Calculated properties

MgPd2PtO6 (space group Cmmm) was studied in r2SCAN, where its DOS at the Fermi level (SOC included) equals 0.06 per eV per atom.